Calculated properties

Task: estimate the r2SCAN+rVV10 result for tin-doped HfO$_2$, monoclinic P21/c polymorph, 6.25% cation-site doping (epitaxially strained to the (001) plane of the polar phase at -2% biaxial strain, in its own lowest-energy orientation, single Hf$_{30}$Sn$_2$O$_{64}$ SQS).
Answer: mean Born effective charge of Sn 4.54 e, mean Born effective charge of Hf 5.14 e and mean Born effective charge of O -2.55 e

Task: estimate the r2SCAN+rVV10 result for tetragonal (P42/nmc) Hf$_{0.5}$Zr$_{0.5}$O$_2$ doped with 6.25 at.% Sn (cation basis) (relaxed lattice parameters and positions (zero stress), one Hf$_{15}$Zr$_{15}$Sn$_2$O$_{64}$ SQS, no configurational averaging).
Answer: mean Born effective charge of Sn 4.40 e, mean Born effective charge of Hf 5.29 e, mean Born effective charge of Zr 5.39 e and mean Born effective charge of O -2.64 e

Q: What does r2SCAN+rVV10 give for tetragonal (P42/nmc) Hf0.5Zr0.5O2 with Sn on 6.25% of the cation sites (clamped to the polar phase's (111) plane at 0% biaxial strain, in its own lowest orientation, one quasi-random Hf15Zr15Sn2O64 cell)?
A: The mean Born effective charge of Sn is 4.40 e, the mean Born effective charge of Hf is 5.30 e, the mean Born effective charge of Zr is 5.38 e and the mean Born effective charge of O is -2.64 e.

Q: What does r2SCAN+rVV10 give for tin-doped Hf$_{0.5}$Zr$_{0.5}$O$_2$, monoclinic P21/c polymorph, 18.8% cation-site doping (relaxed lattice parameters and positions (zero stress), one Hf$_{13}$Zr$_{13}$Sn$_6$O$_{64}$ SQS, no configurational averaging)?
A: The mean Born effective charge of Sn is 4.51 e, the mean Born effective charge of Hf is 5.15 e, the mean Born effective charge of Zr is 5.23 e and the mean Born effective charge of O is -2.53 e.

Q: What does r2SCAN+rVV10 give for the tetragonal P42/nmc phase of Hf$_{0.5}$Zr$_{0.5}$O$_2$ with Sn on 6.25% of the cation sublattice and charge-uncompensated vacancies on 3.12% of the O sublattice (relaxed lattice parameters and positions (zero stress), one Hf$_{15}$Zr$_{15}$Sn$_2$O$_{62}$ SQS, no configurational averaging)?
A: The mean Born effective charge of Sn is 3.20 e, the mean Born effective charge of Hf is 5.32 e, the mean Born effective charge of Zr is 5.40 e and the mean Born effective charge of O is -2.70 e.

Q: What does r2SCAN+rVV10 give for tetragonal (P42/nmc) ZrO2 with Sn on 6.25% of the cation sites (stress-free, one quasi-random Zr30Sn2O64 cell)?
A: The mean Born effective charge of Sn is 4.43 e, the mean Born effective charge of Zr is 5.43 e and the mean Born effective charge of O is -2.68 e.

Q: What does r2SCAN+rVV10 give for Hf$_{0.5}$Zr$_{0.5}$O$_2$ in the polar orthorhombic Pca2_1 structure doped with Sn at 6.25% of cation sites and containing uncompensated O vacancies at 1.56% of O sites (relaxed lattice parameters and positions (zero stress), one Hf$_{15}$Zr$_{15}$Sn$_2$O$_{63}$ SQS, no configurational averaging)?
A: The mean Born effective charge of Sn is 4.03 e, the mean Born effective charge of Hf is 5.26 e, the mean Born effective charge of Zr is 5.33 e and the mean Born effective charge of O is -2.65 e.

Task: estimate the r2SCAN+rVV10 result for tetragonal (P42/nmc) HfO$_2$ doped with 3.12 at.% Sn (cation basis) (relaxed lattice parameters and positions (zero stress), one Hf$_{31}$SnO$_{64}$ SQS, no configurational averaging).
Answer: mean Born effective charge of Sn 4.38 e, mean Born effective charge of Hf 5.27 e and mean Born effective charge of O -2.62 e

Q: What does r2SCAN+rVV10 give for polar orthorhombic (Pca21) ZrO2 with Sn on 18.8% of the cation sites (stress-free, one quasi-random Zr26Sn6O64 cell)?
A: The mean Born effective charge of Sn is 4.54 e, the mean Born effective charge of Zr is 5.33 e and the mean Born effective charge of O is -2.59 e.

Task: estimate the r2SCAN+rVV10 result for tetragonal (P42/nmc) HfO$_2$ doped with 12.5 at.% Sn (cation basis) (relaxed lattice parameters and positions (zero stress), one Hf$_{28}$Sn$_4$O$_{64}$ SQS, no configurational averaging) (remark: the tetragonal cell is distorted, and is tetragonal only on average).
Answer: mean Born effective charge of Sn 4.36 e, mean Born effective charge of Hf 5.22 e and mean Born effective charge of O -2.56 e

Q: What does r2SCAN+rVV10 give for polar orthorhombic (Pca21) HfO2 with Sn on 6.25% of the cation sites and uncompensated vacancies on 1.56% of the O sites (stress-free, one quasi-random Hf30Sn2O63 cell)?
A: The mean Born effective charge of Sn is 4.01 e, the mean Born effective charge of Hf is 5.21 e and the mean Born effective charge of O is -2.61 e.

Q: What does r2SCAN+rVV10 give for tetragonal (P42/nmc) Hf$_{0.5}$Zr$_{0.5}$O$_2$ doped with 12.5 at.% Sn (cation basis) (relaxed lattice parameters and positions (zero stress), one Hf$_{14}$Zr$_{14}$Sn$_4$O$_{64}$ SQS, no configurational averaging)?
A: The mean Born effective charge of Sn is 4.39 e, the mean Born effective charge of Hf is 5.27 e, the mean Born effective charge of Zr is 5.35 e and the mean Born effective charge of O is -2.60 e.